When NbAsS in Immm (on the lattice of NbPS) is calculated with BEEF-vdW, the density of states within about 0.2 eV of the Fermi level is 0.677 states/eV per atom.
When ZrV2C2 in R-3m is calculated with r²SCAN+SOC, the density of states within about 0.2 eV of the Fermi level is 0.377 states/eV per atom.
We ran DFT-r2SCAN on Co$_2$Yb in Fd-3m (+1% (001) biaxial strain) and found that its density of states within about 0.2 eV of the Fermi level is 1.430 states/eV per atom, its spin polarisation near the Fermi level is -81.01 %, its largest spin moment on one atom is 1.713 μB, its energy relative to the unstrained cell is -1.493 meV/atom and its mean in-plane stress, positive in tension is -1.026 GPa.
When CaInOSr$_2$ in P4/mmm is calculated with DFT-PBEsol (remark: doubtful), the density of states within about 0.2 eV of the Fermi level is 0.499 states/eV per atom.
We ran rev-vdW-DF2 on Fe$_4$PdV in F-43m (remark: doubtful) and found that its density of states within about 0.2 eV of the Fermi level is 0.931 states/eV per atom, its spin polarisation near the Fermi level is 1.15 % and its largest spin moment on one atom is 1.746 μB.
When BaGa$_6$ in P4/mmm is calculated with DFT (LDA), the density of states within about 0.2 eV of the Fermi level is 0.420 states/eV per atom.
We ran DFT-r2SCAN on NiAg8 in I4/mmm and found that its density of states within about 0.2 eV of the Fermi level is 0.316 states/eV per atom.
We ran DFT-r2SCAN on CrRuTa$_2$ in Fm-3m (lattice fixed to that of Ta$_2$WRu) and found that its density of states within about 0.2 eV of the Fermi level is 0.242 states/eV per atom, its mean Fermi velocity is 4.285 10⁵ m/s and its largest spin moment on one atom is 0.000 μB.
When Al$_5$Ga$_3$ in Cmmm is calculated with SCAN, the density of states within about 0.2 eV of the Fermi level is 0.390 states/eV per atom.
When Hf$_3$NTa in Pm-3m is calculated with DFT-r2SCAN, the density of states within about 0.2 eV of the Fermi level is 0.505 states/eV per atom, the shear modulus (Hill average) is 105.8 GPa, the Young's modulus (Hill average) is 265.4 GPa, the elastic constant C11 is 292.7 GPa, the elastic constant C12 is 124.0 GPa and the elastic constant C44 is 123.1 GPa.
We ran WC on PdPt$_7$ in Fm-3m (remark: doubtful) and found that its density of states within about 0.2 eV of the Fermi level is 1.850 states/eV per atom.
We ran DFT-HSE06 on B$_3$V$_2$ in Cmcm (under biaxial strain of +2% in the (001) plane, other dimensions fixed) and found that its density of states within about 0.2 eV of the Fermi level is 0.309 states/eV per atom, its energy relative to the unstrained cell is 15.15 meV/atom and its mean in-plane stress, positive in tension is 14.32 GPa.
When Heusler Co$_2$GeTi (+2% (110) biaxial strain) is calculated with DFT-HSE06 (remark: doubtful), the density of states within about 0.2 eV of the Fermi level is 0.115 states/eV per atom, the spin polarisation near the Fermi level is 97.23 % and the largest spin moment on one atom is 1.414 μB.
We ran SCAN on TaW3Mo3Al in R3 (on the lattice of TaNb3Mo3Al) and found that its density of states within about 0.2 eV of the Fermi level is 0.797 states/eV per atom.
When CaCu$_2$Sn$_2$ in C2/m is calculated with r²SCAN+D3(BJ), the density of states within about 0.2 eV of the Fermi level is 0.346 states/eV per atom.
We ran AM05 on BaBiO$_6$Pt in P312 (uniaxially strained by +1% along [11-20], zero transverse strain) and found that its density of states within about 0.2 eV of the Fermi level is 0.870 states/eV per atom.
When NNb$_2$Ta in C2/m is calculated with DFT-r2SCAN, the density of states within about 0.2 eV of the Fermi level is 0.494 states/eV per atom and the mean Fermi velocity is 4.229 10⁵ m/s.
When AgCu5 in Pmmm is calculated with DFT-r2SCAN, the density of states within about 0.2 eV of the Fermi level is 0.278 states/eV per atom.
When PdIn2 in Fm-3m is calculated with DFT-HSE06, the density of states within about 0.2 eV of the Fermi level is 0.328 states/eV per atom, the mean Fermi velocity is 13.57 10⁵ m/s, the shear modulus (Hill average) is 26.75 GPa, the Young's modulus (Hill average) is 72.68 GPa, the elastic constant C11 is 119.8 GPa and the elastic constant C12 is 68.59 GPa.
When As$_2$C$_2$Ti$_3$Zr in P3m1 is calculated with DFT-PBEsol (remark: doubtful: the average over energy may be far from the value at the Fermi level itself, and can even change the other way), the density of states within about 0.2 eV of the Fermi level is 0.600 states/eV per atom.
We ran vdW-DF-cx on Ca$_2$CuO$_4$Zn in P4/mmm and found that its density of states within about 0.2 eV of the Fermi level is 0.086 states/eV per atom.
When Cu$_2$MgY in P4/mmm (lattice fixed to that of MgScCu$_2$) is calculated with DFT-PBEsol, the density of states within about 0.2 eV of the Fermi level is 0.526 states/eV per atom, the mean Fermi velocity is 5.735 10⁵ m/s, the Drude plasma energy (mean over directions) is 5.899 eV, the Drude plasma energy (in the basal plane) is 5.818 eV, the Drude plasma energy (along c) is 6.058 eV and the resistivity times mean free path, ρλ (mean over directions) is 9.886 10⁻¹⁶ Ω m².
We ran rev-vdW-DF2 on BiCuOTe in P4/nmm (under uniaxial strain of +1.5% in the [100] direction) and found that its density of states within about 0.2 eV of the Fermi level is 0.110 states/eV per atom.
We ran DFT-PBEsol on La$_2$ScY in Pmmm (remark: doubtful: it relaxed to a cell whose proportions differ from the given one's by over 8%) and found that its density of states within about 0.2 eV of the Fermi level is 1.196 states/eV per atom, its mean Fermi velocity is 3.086 10⁵ m/s, its shear modulus (Hill average) is 22.23 GPa, its Young's modulus (Hill average) is 55.54 GPa, its Drude plasma energy (mean over directions) is 3.975 eV and its resistivity times mean free path, ρλ (mean over directions) is 13.61 10⁻¹⁶ Ω m².